DFT results

(2×1)-reconstructed Si(100) carrying one Cl on every dimer atom, etch step (*Ge)2SiCl2 + Cl2(g) → (*Ge)SiCl3 + *GeCl (Cl2 breaking the Si-Ge back bond; once the site has reacted with 1 Cl2; Ge in place of two of the site's Si neighbours), 1.18 nm² surface cell by r2SCAN+rVV10 (remark: this method missed its lab check on barriers; a lower path may exist; includes the strain of a crowded layer) -> activation barrier (from the adsorbed state) 0.53 eV, transition-state energy (relative to the separated reactants) 0.36 eV, reverse barrier 2.95 eV, overall barrier (largest rise from any state to a later one) 0.53 eV
amorphous SiO2 film surface with an areal OH density of 4.1/nm², reaction O-H* + Ru(cymene)(chd) → O-Ru(cymene)(chd·H)* (Ru(cymene)(chd) = (1,3-cyclohexadiene)(p-cymene)ruthenium), 1.45 nm² supercell by HSE06-D3(BJ)//r2SCAN+rVV10 (remark: r2SCAN+rVV10 missed its lab check on barriers; a lower path may exist; one patch of a glass that a learned potential made; the saddle may be that of another motion; the slab has a lower form) -> activation barrier (from the adsorbed state) 0.71 eV, transition-state energy (relative to the separated reactants) -0.66 eV